We ran DFT-r2SCAN on a Zn atom (bonded to 4 O; 3.84 Å from the defect) at interstitial H (charge +1; as a hydroxyl; nearest metals Zn at 2.5 Å, Zn at 2.5 Å, In at 2.6 Å, Zn at 2.7 Å and Ga at 3.1 Å) in amorphous InGaZnO4 (remark: such values missed their lab check; a learned potential made the glass; includes a lasting rearrangement of the glass) and found that its ⁶⁷Zn C_Q is 22.8 MHz and its quadrupolar asymmetry parameter η<sub>Q</sub> is 0.00.
When a Zn atom (bonded to 4 O at 1.92 to 2.11 Å) in amorphous In-Ga-Zn-O (In:Ga:Zn = 4:2:3) (non-defective cell, melt-quench realization 6) is calculated with LAK on r²SCAN geometries (remark: such values missed their lab check; a learned potential made the glass), the ⁶⁷Zn C_Q is 52.8 MHz.
We ran DFT-r2SCAN on a Zn atom (bonded to 4 O at 1.88 to 2.10 Å) in amorphous In-Ga-Zn-O (In:Ga:Zn = 2:2:1) (non-defective cell, melt-quench realization 3) (remark: such values missed their lab check; a learned potential made the glass) and found that its ⁶⁷Zn C_Q is -20.6 MHz and its quadrupolar asymmetry parameter η<sub>Q</sub> is 0.86.
We ran HSE06 on r²SCAN geometries on a Zn atom (bonded to 4 O; 3.84 Å from the defect) at interstitial H (charge +1; as a hydroxyl; nearest metals Zn at 2.4 Å, Zn at 2.5 Å, Zn at 2.5 Å, Zn at 2.6 Å and Zn at 2.7 Å) in amorphous In-Zn-O with In:Zn = 1:5 (remark: such values missed their lab check; a learned potential made the glass; includes a lasting rearrangement of the glass) and found that its ⁶⁷Zn C_Q is -16.4 MHz.
When a Zn atom (bonded to 4 O; 3.07 Å from the defect) at an O vacancy holding two H (charge 0; as two H on metals; the missing O was bonded to 2 In and 2 Zn; nearest metals In at 2.2 Å, In at 2.2 Å, Zn at 2.6 Å, Zn at 3.1 Å and In at 3.7 Å) in amorphous In-Ga-Zn-O (In:Ga:Zn = 2:1:2) is calculated with LAK on r²SCAN geometries (remark: such values missed their lab check; a learned potential made the glass), the ⁶⁷Zn C_Q is 25.7 MHz.
When a Zn atom (bonded to 4 O; 2.80 Å from the defect) at an O vacancy holding one H (charge +1; as H on metal; the missing O was bonded to 3 In and 1 Ga; nearest metals In at 2.2 Å, In at 2.3 Å, Zn at 2.8 Å, In at 2.8 Å and Ga at 3.3 Å) in amorphous In-Ga-Zn-O (In:Ga:Zn = 4:1:1) is calculated with LAK on r²SCAN geometries (remark: such values missed their lab check; a learned potential made the glass), the ⁶⁷Zn C_Q is 41.4 MHz.
When a Zn atom (bonded to 5 O; 2.53 Å from the defect) at interstitial H (charge -1; as a hydroxyl; nearest metals Zn at 2.5 Å, In at 2.6 Å, Zn at 2.6 Å, Zn at 2.9 Å and Zn at 3.0 Å) in amorphous In-Ga-Zn-O (In:Ga:Zn = 1:1:2) is calculated with DFT-r2SCAN (remark: such values missed their lab check; a learned potential made the glass; it may ionize in a larger cell; metals trap two of the electrons, and in HSE06 such forms are almost never as stable as charge +1; includes a lasting rearrangement of the glass; the sign means little, as η is near 1), the ⁶⁷Zn C_Q is 11.6 MHz and the quadrupolar asymmetry parameter η<sub>Q</sub> is 0.91.
We ran DFT-r2SCAN on a Zn atom (bonded to 4 O; 2.72 Å from the defect) at an O vacancy (charge +2; the missing O was bonded to 3 In; nearest metals In at 2.2 Å, In at 2.5 Å, Ga at 2.7 Å, Zn at 2.7 Å and Zn at 2.8 Å) in amorphous In-Ga-Zn-O (In:Ga:Zn = 2:1:1) (remark: such values missed their lab check; a learned potential made the glass; includes a lasting rearrangement of the glass) and found that its ⁶⁷Zn C_Q is 27.6 MHz and its quadrupolar asymmetry parameter η<sub>Q</sub> is 0.34.
We ran DFT-r2SCAN on a Zn atom (bonded to 3 O; to 4 O without the defect; 1.82 Å from the defect) at an O vacancy (charge 0; the missing O was bonded to 1 Ga and 2 Zn; nearest metals Zn at 1.5 Å, Ga at 1.6 Å, Zn at 1.8 Å, Zn at 3.4 Å and In at 3.6 Å) in amorphous In-Ga-Zn-O (In:Ga:Zn = 1:1:4) (remark: such values missed their lab check; a learned potential made the glass) and found that its ⁶⁷Zn C_Q is -13.4 MHz and its quadrupolar asymmetry parameter η<sub>Q</sub> is 0.76.
When a Zn atom (bonded to 4 O; 2.50 Å from the defect) at interstitial H (charge +1; as a hydroxyl; nearest metals Zn at 2.5 Å, In at 2.6 Å, Zn at 2.6 Å, Zn at 2.6 Å and Zn at 2.6 Å) in amorphous In-Zn-O with In:Zn = 1:3 is calculated with HSE06 on r²SCAN geometries (remark: such values missed their lab check; a learned potential made the glass), the ⁶⁷Zn C_Q is -23.7 MHz.
When a Zn atom (bonded to 4 O; 2.89 Å from the defect) at an O vacancy holding two H (charge 0; as two H on metals; the missing O was bonded to 1 In, 1 Ga and 1 Zn; nearest metals Ga at 2.2 Å, Zn at 2.2 Å, In at 2.3 Å, Zn at 3.3 Å and Zn at 3.5 Å) in amorphous In-Ga-Zn-O (In:Ga:Zn = 1:3:6) is calculated with DFT-r2SCAN (remark: such values missed their lab check; a learned potential made the glass), the ⁶⁷Zn C_Q is -14.1 MHz and the quadrupolar asymmetry parameter η<sub>Q</sub> is 0.40.
When a Zn atom (bonded to 5 O at 1.96 to 2.24 Å) in amorphous In-Ga-Zn-O (In:Ga:Zn = 1:3:2) (non-defective cell, melt-quench realization 1) is calculated with r²SCAN with semicore states (remark: such values missed their lab check; a learned potential made the glass), the ⁶⁷Zn C_Q is -21.0 MHz.
When a Zn atom (bonded to 4 O; 2.32 Å from the defect) at an O vacancy holding one H (charge -1; as H on metal; the missing O was bonded to 2 In and 2 Zn; nearest metals Zn at 1.9 Å, In at 1.9 Å, Zn at 2.3 Å, In at 2.6 Å and Zn at 3.7 Å) in amorphous In-Ga-Zn-O (In:Ga:Zn = 2:1:3) is calculated with LAK on r²SCAN geometries (remark: such values missed their lab check; a learned potential made the glass; it may ionize in a larger cell; metals trap two of the electrons, and in HSE06 such forms are almost never as stable as charge +1), the ⁶⁷Zn C_Q is -14.2 MHz.
When a Zn atom (bonded to 4 O at 1.89 to 2.16 Å) in amorphous Ga-Zn-O with Ga:Zn = 1:2 (non-defective cell, melt-quench realization 1) is calculated with DFT-r2SCAN (remark: such values missed their lab check; a learned potential made the glass), the ⁶⁷Zn C_Q is -16.6 MHz and the quadrupolar asymmetry parameter η<sub>Q</sub> is 0.69.
When a Zn atom (bonded to 5 O; 3.40 Å from the defect) at an O vacancy holding two H (charge 0; as two H on metals; the missing O was bonded to 2 In and 1 Ga; nearest metals In at 1.8 Å, Ga at 2.1 Å, In at 2.4 Å, Ga at 3.1 Å and Zn at 3.4 Å) in amorphous In-Ga-Zn oxide (In:Ga:Zn = 3:1:2) is calculated with DFT-r2SCAN (remark: such values missed their lab check; a learned potential made the glass; includes a lasting rearrangement of the glass), the ⁶⁷Zn C_Q is 18.6 MHz and the quadrupolar asymmetry parameter η<sub>Q</sub> is 0.63.